Relaxed structures from a DFT study of Sn on Ga's site at the Ga core of the 90° Shockley partial in GaAs (F-43m)

They can include metastable forms and reference structures, such as a clean host or a free molecule. Learned potentials proposed many of the starting structures, and made any amorphous part.

The defect in the dipole's cell (As288Ga287Sn, charge -1), relaxed in r2SCAN:
576
Lattice="19.6274 -19.6999 0.0151 21.968 19.6999 -0.0305 0 0 16.0337" pbc="T T T"
Ga 22.707 -15.986 0.017
As 22.617 -13.531 0.01
Ga 17.991 -12.71 0.011
Ga 24.896 -12.662 0.01
As 10.978 -10.257 0.015
As 17.967 -10.249 0.01
As 24.876 -10.224 0.007
Ga 20.286 -9.429 0.012
As 20.326 -6.972 0.016
As 27.203 -6.978 0.011
Ga 29.511 -6.188 0.026
Ga 8.594 -6.134 0.018
Ga 15.703 -6.142 0.007
Ga 22.647 -6.144 0.016
As 8.506 -3.673 0.025
As 15.833 -3.686 0.006
As 22.776 -3.687 0.021
As 29.561 -3.739 0.023
Ga 3.804 -2.869 0.012
Ga 18.196 -2.868 0.017
Ga 25.106 -2.86 0.025
As 18.539 -0.425 0.022
Ga 1.1 0.418 0.017
Ga 20.869 0.417 0.021
As 35.437 2.815 -0.015
As 21.146 2.868 0.015
As 14.36 3.004 0.005
Ga 23.483 3.698 0.019
Ga 16.646 3.755 0.013
As 30.6 6.104 0.011
As 16.711 6.187 0.011
As 23.585 6.157 0.009
Ga 32.936 6.95 -0.011
Ga 19.006 6.993 0.005
Ga 25.918 6.965 0.012
As 12.131 9.423 -0.005
As 19.023 9.439 0
As 25.947 9.43 0
Ga 14.439 10.191 0.007
Ga 28.272 10.25 0.006
Ga 21.321 10.264 -0.006
As 14.416 12.616 0.025
As 21.28 12.718 -0.017
As 28.244 12.718 -0.01
Ga 23.581 13.541 -0.016
Ga 31.879 -3.026 0.149
As 3.445 -0.414 0.076
Ga 7.909 0.422 0.081
Ga 30.593 3.616 0.052
Ga 13.885 0.624 0.286
As 32.443 -0.637 0.552
Ga 11.652 0.618 1.335
As 34.706 -0.626 1.731
Ga 12.176 -6.06 1.946
As 12.242 -3.574 1.861
As 10.969 2.937 1.913
As 16.972 -16.82 2.004
Ga 19.271 -15.984 2.013
As 19.165 -13.53 2.012
As 26.043 -13.494 1.994
Ga 14.465 -12.746 2.011
Ga 21.468 -12.705 2.013
As 14.466 -10.262 2.008
As 21.44 -10.252 2.013
As 28.303 -10.243 1.998
Ga 30.61 -9.482 2.011
Ga 9.815 -9.402 2.026
Ga 16.798 -9.432 2.017
Ga 23.742 -9.415 2.016
As 30.599 -7.059 2.025
As 16.841 -6.963 2.025
As 23.779 -6.966 2.018
As 9.828 -6.907 2.016
Ga 19.18 -6.149 2.022
Ga 26.088 -6.143 2.018
As 5.023 -3.672 2.021
As 19.313 -3.69 2.031
As 26.204 -3.692 2.028
Ga 35.122 -3.035 1.969
Ga 21.658 -2.854 2.025
Ga 14.687 -2.81 1.986
As 21.996 -0.409 2.018
As 28.857 -0.441 2.035
Ga 17.498 0.411 2.044
Ga 24.376 0.413 2.001
Ga 39.27 0.425 1.962
As 4.233 2.877 1.999
As 17.718 2.868 2.015
As 24.65 2.866 2.011
Ga 27.031 3.649 2.031
Ga 34.147 3.572 1.988
Ga 20.024 3.698 2.018
Ga 6.481 3.768 1.972
Ga 13.213 3.831 1.981
As 27.092 6.126 2.009
As 34.103 6.075 1.985
As 13.27 6.246 2.009
As 20.129 6.153 2.009
Ga 29.44 6.929 2.033
Ga 8.7 7.03 1.956
Ga 15.578 6.989 2.015
Ga 22.44 6.982 2.011
As 15.581 9.42 2.021
As 22.472 9.442 2.001
As 29.462 9.422 2.008
Ga 17.87 10.243 2.003
Ga 24.787 10.266 2.001
As 17.83 12.688 1.993
As 24.759 12.729 1.991
Ga 20.113 13.523 1.987
Ga 27.076 13.563 1.997
As 20.004 15.975 1.969
Ga 22.28 16.815 1.972
As 21.96 19.273 1.977
Ga 32.906 -6.338 2.063
As 32.902 -3.937 2.13
Ga 28.526 -2.891 2.053
Ga 7.341 -2.797 2.065
As 15.206 -0.399 2.069
Ga 4.645 0.43 2.062
As 31.721 2.796 2.087
As 7.032 -0.339 2.208
Ga 31.188 0.393 2.328
As 11.756 -0.366 3.648
Ga 11.186 -2.755 3.917
As 38.09 -0.432 3.909
Ga 35.695 0.393 3.851
Ga 9.853 3.818 3.937
As 9.845 6.245 3.949
As 20.433 -16.821 4.013
Ga 22.72 -15.985 4.019
As 15.668 -13.549 4.011
As 22.617 -13.535 4.016
Ga 17.988 -12.719 4.014
Ga 24.906 -12.702 4.012
As 10.98 -10.27 4.022
As 17.968 -10.259 4.015
As 24.87 -10.257 4.015
Ga 13.299 -9.394 4.004
Ga 20.287 -9.435 4.016
Ga 27.165 -9.442 4.007
As 20.332 -6.979 4.019
As 27.172 -7.011 4.022
As 13.321 -6.903 3.986
Ga 29.47 -6.238 4.027
Ga 15.677 -6.112 4.025
Ga 22.648 -6.141 4.021
Ga 8.669 -6.013 4.024
As 36.236 -3.769 4.008
As 22.78 -3.69 4.023
As 15.774 -3.645 4.037
As 8.697 -3.501 4.027
Ga 3.779 -2.879 4.012
Ga 18.159 -2.851 4.028
Ga 25.104 -2.857 4.036
As 3.44 -0.421 4.01
As 25.432 -0.416 4.031
Ga 1.12 0.423 3.989
Ga 20.862 0.416 4.036
As 35.401 2.843 3.979
As 14.285 2.872 3.965
As 21.156 2.868 4.016
As 7.573 3.003 3.991
Ga 16.583 3.684 4.011
Ga 23.497 3.692 4.016
Ga 37.731 3.688 3.97
As 16.683 6.137 4.016
As 23.598 6.158 4.008
Ga 32.934 6.932 4
Ga 12.137 7.032 4.01
Ga 18.984 6.961 4.011
Ga 25.931 6.978 4.008
As 19.011 9.413 4.004
As 12.128 9.454 4.013
As 25.969 9.451 4
Ga 14.441 10.202 4.034
Ga 21.309 10.248 4.004
Ga 28.3 10.289 4.004
As 21.27 12.704 3.992
As 28.304 12.778 3.993
Ga 16.683 13.486 4.003
Ga 23.569 13.529 3.991
As 23.454 15.984 3.978
Ga 18.848 16.817 3.966
As 29.52 -3.826 4.054
Ga 31.802 -3.021 4.107
As 18.511 -0.408 4.086
Ga 27.803 0.341 4.126
Ga 14.055 0.398 4.057
As 28.163 2.812 4.054
Ga 30.571 3.584 4.111
As 30.598 6.081 4.058
As 14.419 12.624 4.059
Ga 8.077 0.616 4.286
As 31.449 -0.684 4.425
Ga 10.312 0.609 5.333
As 34.851 -0.476 5.932
Ga 39.246 0.414 5.924
As 10.942 2.93 5.912
As 16.949 -16.828 6.009
Ga 19.256 -15.995 6.014
As 19.155 -13.539 6.02
As 26.043 -13.492 6.027
Ga 14.492 -12.715 6.014
Ga 21.461 -12.713 6.019
As 21.432 -10.258 6.022
As 14.477 -10.243 6.005
As 28.309 -10.244 6.008
Ga 30.61 -9.457 6.03
Ga 9.813 -9.407 6.024
Ga 16.807 -9.429 6.016
Ga 23.734 -9.422 6.016
As 16.848 -6.969 6.014
As 23.766 -6.974 6.027
As 30.602 -7.033 6.037
As 9.826 -6.912 6.023
Ga 19.183 -6.154 6.02
Ga 26.073 -6.151 6.026
Ga 12.17 -6.06 6.009
As 4.996 -3.706 6.005
As 19.311 -3.701 6.018
As 26.179 -3.711 6.043
As 12.225 -3.57 6.008
Ga 21.65 -2.866 6.021
Ga 35.085 -2.935 6.001
Ga 7.299 -2.819 6.003
Ga 28.463 -2.822 6.022
As 21.966 -0.421 6.026
Ga 4.465 0.422 6.043
Ga 24.29 0.42 6.016
As 4.229 2.884 6.01
As 17.694 2.861 6.021
As 24.625 2.871 6.026
Ga 13.234 3.722 5.976
Ga 20.017 3.682 6.016
Ga 26.993 3.686 6.032
Ga 34.202 3.659 6.022
Ga 6.489 3.77 6.012
As 20.124 6.142 6.014
As 34.143 6.132 6.003
As 13.257 6.169 5.995
As 27.075 6.153 6.02
Ga 8.707 7.022 5.967
Ga 15.559 6.962 6.02
Ga 22.439 6.968 6.011
Ga 29.421 6.954 6.037
As 15.576 9.4 6.034
As 22.469 9.429 6.005
As 29.455 9.437 6.015
Ga 17.869 10.223 6.008
Ga 24.784 10.25 6.003
As 17.836 12.667 5.997
As 24.749 12.711 5.992
Ga 20.113 13.527 5.993
Ga 27.063 13.537 5.99
As 20.006 15.984 5.976
Ga 22.284 16.824 5.98
As 21.975 19.284 5.958
Ga 32.9 -6.268 6.074
As 32.872 -3.848 6.12
Ga 14.637 -2.784 6.063
As 28.991 -0.461 6.083
As 6.742 -0.407 6.07
Ga 17.32 0.417 6.083
As 31.886 2.774 6.115
As 14.923 -0.334 6.207
Ga 32.557 0.37 6.266
As 10.204 -0.384 7.644
Ga 10.814 -2.779 7.913
Ga 27.653 0.357 7.904
Ga 35.948 0.385 7.897
Ga 9.874 3.788 7.926
As 20.421 -16.824 8.02
Ga 22.705 -15.985 8.015
As 15.671 -13.535 8.023
As 22.617 -13.531 8.023
Ga 17.989 -12.712 8.026
Ga 24.897 -12.664 8.014
As 10.972 -10.267 8.033
As 17.962 -10.253 8.026
As 24.875 -10.226 8.021
Ga 13.303 -9.427 8.013
Ga 20.28 -9.434 8.026
Ga 27.179 -9.42 8.01
As 20.313 -6.979 8.032
As 27.199 -6.98 8.025
As 13.348 -6.949 7.992
Ga 22.63 -6.152 8.029
Ga 29.502 -6.182 8.037
Ga 8.593 -6.133 8.025
Ga 15.697 -6.146 8.021
As 36.234 -3.793 7.988
As 8.505 -3.673 8.017
As 15.825 -3.69 8.017
As 22.74 -3.702 8.037
As 29.541 -3.742 8.029
Ga 3.804 -2.875 8.019
Ga 18.188 -2.873 8.027
Ga 25.054 -2.862 8.025
As 18.525 -0.43 8.027
As 38.244 -0.44 7.973
Ga 1.097 0.418 8.024
Ga 7.915 0.411 8.022
Ga 20.846 0.417 8.017
As 28.126 2.814 8.028
As 35.437 2.819 8.006
As 7.632 2.886 7.988
As 21.14 2.865 8.026
As 14.358 3.003 8.015
Ga 16.646 3.749 8.025
Ga 23.478 3.695 8.025
Ga 37.739 3.706 7.996
As 30.587 6.067 8.03
As 9.841 6.217 7.964
As 16.712 6.182 8.024
As 23.583 6.154 8.021
Ga 32.919 6.934 8.005
Ga 12.141 6.994 7.995
Ga 19.008 6.988 8.019
Ga 25.914 6.969 8.024
As 12.133 9.421 8.003
As 19.024 9.434 8.015
As 25.945 9.432 8.014
Ga 14.432 10.212 8.036
Ga 28.272 10.248 8.019
Ga 21.322 10.259 8.008
As 21.28 12.714 7.998
As 28.244 12.716 8.003
Ga 16.687 13.47 7.997
Ga 23.58 13.536 7.997
As 23.472 15.993 7.985
Ga 18.851 16.796 7.987
As 3.434 -0.422 8.071
As 25.309 -0.421 8.051
Ga 30.538 3.559 8.07
As 14.405 12.646 8.065
Ga 31.845 -3.012 8.173
Ga 13.896 0.621 8.297
As 32.355 -0.621 8.601
Ga 11.648 0.624 9.325
As 34.668 -0.602 9.727
As 12.238 -3.57 9.87
As 10.969 2.941 9.914
Ga 6.469 3.771 9.939
As 16.977 -16.819 10.018
Ga 19.274 -15.983 10.026
As 19.164 -13.531 10.027
As 26.041 -13.493 10.004
Ga 14.456 -12.755 10.027
Ga 21.466 -12.707 10.025
As 14.458 -10.27 10.024
As 21.435 -10.255 10.028
As 28.305 -10.247 10.01
Ga 30.617 -9.495 10.019
Ga 9.811 -9.402 10.04
Ga 16.791 -9.439 10.033
Ga 23.736 -9.424 10.029
As 30.604 -7.074 10.024
As 16.831 -6.971 10.041
As 23.765 -6.976 10.031
As 9.825 -6.904 10.028
Ga 19.168 -6.157 10.038
Ga 26.072 -6.16 10.026
Ga 12.174 -6.058 9.962
As 5.013 -3.686 10.034
As 19.289 -3.699 10.05
As 26.156 -3.711 10.026
Ga 35.096 -3.008 9.991
Ga 21.626 -2.863 10.041
Ga 28.463 -2.91 10.029
Ga 14.687 -2.816 10.003
As 28.686 -0.453 9.965
Ga 24.215 0.43 10.035
Ga 39.293 0.43 9.983
As 4.221 2.886 10.011
As 17.718 2.864 10.03
As 24.615 2.871 10.036
Ga 34.132 3.554 10.005
Ga 20.024 3.693 10.034
Ga 26.997 3.673 10.031
Ga 13.219 3.829 9.993
As 20.13 6.149 10.025
As 27.076 6.144 10.032
As 34.088 6.061 10.002
As 13.272 6.245 10.021
Ga 29.431 6.924 10.041
Ga 8.702 7.026 9.962
Ga 15.581 6.985 10.028
Ga 22.44 6.979 10.025
As 15.584 9.418 10.034
As 22.472 9.438 10.016
As 29.46 9.419 10.022
Ga 17.874 10.24 10.02
Ga 24.785 10.262 10.017
As 17.835 12.685 10.01
As 24.756 12.724 10.006
Ga 20.118 13.519 10.004
Ga 27.072 13.55 10.009
As 20.012 15.971 9.987
Ga 22.287 16.812 9.988
As 21.975 19.271 9.996
Ga 32.891 -6.289 10.107
Ga 7.34 -2.854 10.062
As 6.945 -0.394 10.104
As 15.216 -0.406 10.079
As 21.887 -0.412 10.059
Ga 4.576 0.441 10.063
Ga 17.507 0.408 10.06
As 31.684 2.747 10.118
As 32.85 -3.864 10.197
Ga 30.963 0.366 10.353
As 11.788 -0.379 11.661
Ga 35.707 0.401 11.836
Ga 11.196 -2.768 11.937
As 38.098 -0.431 11.915
Ga 9.88 3.839 11.932
As 20.432 -16.822 12.03
Ga 22.714 -15.979 12.036
As 15.669 -13.547 12.026
As 22.611 -13.534 12.032
Ga 17.988 -12.719 12.029
Ga 24.901 -12.711 12.026
As 10.975 -10.271 12.038
As 17.966 -10.26 12.032
As 24.863 -10.269 12.03
Ga 27.159 -9.466 12.021
Ga 13.297 -9.397 12.02
Ga 20.284 -9.438 12.033
As 20.323 -6.983 12.036
As 27.155 -7.038 12.03
As 13.318 -6.905 12.001
Ga 29.466 -6.324 12.028
Ga 22.638 -6.15 12.035
Ga 15.675 -6.116 12.044
Ga 8.668 -6.02 12.04
As 29.447 -3.915 12.016
As 36.235 -3.762 12.011
As 22.755 -3.698 12.038
As 8.696 -3.498 12.044
Ga 3.784 -2.888 12.03
Ga 25.072 -2.871 12.031
As 3.438 -0.428 12.034
As 25.324 -0.419 12.031
Ga 1.12 0.423 12.012
Ga 27.638 0.386 11.965
As 35.409 2.846 11.988
As 14.289 2.872 11.981
As 21.145 2.87 12.043
As 7.563 3.105 12.006
Ga 16.59 3.681 12.028
Ga 23.481 3.705 12.037
Ga 37.739 3.693 11.982
As 16.686 6.133 12.028
As 23.592 6.167 12.032
As 9.851 6.26 11.965
Ga 32.93 6.93 12.015
Ga 12.148 7.035 12.023
Ga 18.987 6.958 12.027
Ga 25.924 6.989 12.03
As 19.014 9.409 12.019
As 12.131 9.456 12.028
As 25.966 9.459 12.021
Ga 14.445 10.2 12.043
Ga 21.312 10.245 12.02
Ga 28.299 10.289 12.018
As 21.274 12.701 12.009
As 28.302 12.778 12.009
Ga 16.689 13.49 12.015
Ga 23.572 13.526 12.008
As 23.458 15.982 11.996
Ga 18.852 16.818 11.978
As 15.77 -3.648 12.058
Ga 18.154 -2.854 12.053
As 18.487 -0.41 12.125
Ga 14.089 0.397 12.071
Ga 20.825 0.421 12.09
As 28.136 2.821 12.055
Ga 30.561 3.589 12.121
As 30.589 6.084 12.073
As 14.426 12.624 12.067
Ga 31.665 -3.047 12.202
Sn 8.148 0.572 12.259
As 31.14 -0.643 12.687
Ga 10.556 0.612 13.481
As 28.881 -0.614 13.815
As 34.808 -0.474 13.889
Ga 39.245 0.417 13.937
As 10.947 2.978 13.935
As 16.952 -16.826 14.023
Ga 19.259 -15.995 14.033
As 19.154 -13.539 14.037
As 26.039 -13.484 14.05
Ga 14.499 -12.709 14.031
Ga 21.459 -12.715 14.041
As 21.428 -10.261 14.04
As 14.48 -10.239 14.021
As 28.308 -10.248 14.026
Ga 9.813 -9.405 14.041
Ga 16.811 -9.426 14.035
Ga 23.73 -9.433 14.034
As 16.852 -6.966 14.033
As 23.757 -6.986 14.04
As 9.824 -6.908 14.043
Ga 19.187 -6.152 14.04
Ga 26.065 -6.189 14.039
Ga 12.172 -6.067 14.027
As 4.991 -3.713 14.029
As 19.317 -3.698 14.041
As 26.133 -3.745 14.044
As 12.23 -3.576 14.027
Ga 28.44 -3.016 14.012
Ga 7.303 -2.862 14.038
Ga 21.657 -2.863 14.049
Ga 35.079 -2.937 13.997
As 4.22 2.892 14.03
As 17.693 2.863 14.045
As 24.619 2.88 14.046
Ga 13.259 3.735 13.997
Ga 20.014 3.687 14.042
Ga 26.982 3.687 14.037
Ga 34.224 3.673 14.032
As 20.122 6.146 14.036
As 34.149 6.142 14.017
As 13.26 6.178 14.015
As 27.075 6.154 14.037
Ga 8.708 7.019 13.991
Ga 15.567 6.958 14.032
Ga 22.436 6.973 14.034
As 15.582 9.392 14.039
As 22.468 9.432 14.026
As 29.453 9.444 14.031
Ga 17.873 10.223 14.021
Ga 24.783 10.252 14.025
As 17.841 12.668 14.008
As 24.747 12.711 14.014
Ga 20.118 13.527 14.008
Ga 27.063 13.53 14.01
As 20.011 15.984 13.987
Ga 22.288 16.824 13.996
As 21.975 19.284 13.979
Ga 30.613 -9.47 14.051
As 30.603 -7.046 14.055
Ga 32.903 -6.291 14.079
As 32.87 -3.864 14.127
Ga 14.643 -2.784 14.085
As 21.979 -0.417 14.063
Ga 4.438 0.435 14.068
Ga 17.316 0.42 14.121
Ga 24.306 0.431 14.059
As 31.902 2.808 14.125
Ga 6.473 3.783 14.07
Ga 29.419 6.963 14.051
As 6.706 -0.446 14.185
As 14.922 -0.333 14.236
Ga 32.552 0.409 14.355
As 10.194 -0.405 15.701
Ga 10.823 -2.808 15.936
Ga 35.912 0.368 15.893
As 20.422 -16.823 16.04
As 15.674 -13.536 16.039
Ga 13.31 -9.422 16.031
Ga 27.181 -9.42 16.031
As 13.354 -6.947 16.01
As 36.238 -3.794 15.983
As 25.516 -0.419 15.995
As 38.224 -0.438 15.972
Ga 27.923 0.401 16.005
As 7.63 2.893 16.025
As 28.19 2.851 16.016
Ga 37.741 3.702 16.012
Ga 9.871 3.793 15.973
As 9.841 6.221 15.989
Ga 12.141 6.997 16.02
Ga 16.689 13.466 16.005
As 23.471 15.997 16.004
Ga 18.854 16.799 15.992
